First-principles data

amorphous SiO2 with 4.1 OH per nm², reaction APTES → C9H22NO3Si* + H* (by N-H scission, opening one of the surface's Si-O bonds; APTES = (3-aminopropyl)triethoxysilane), 1.45 nm² cell; rev-vdW-DF2//r²SCAN+rVV10 (remark: r2SCAN+rVV10 missed its lab check on barriers; a lower path may exist; one patch of a glass that a learned potential made; the slab has a lower form); activation barrier relative to the adsorbed state 1.26 eV; energy of the transition state with respect to the separated reactants -0.40 eV
H-Si(111) surface with each top Si atom singly terminated, etch step (*Si)GeHF2 + HF(g) + H2O(g) → *SiH + GeHF3(g) + H2O(g) (HF breaking the last Ge-Si back bond, with H2O as the proton's relay), cell area 1.15 nm²; RPBE//r²SCAN+rVV10 (remark: r2SCAN+rVV10 missed its lab check on barriers); E_a (from the adsorbed state) 2.05 eV; energy of the transition state with respect to the infinitely separated reactants 1.78 eV; reverse activation barrier with respect to the adsorbed final state 1.91 eV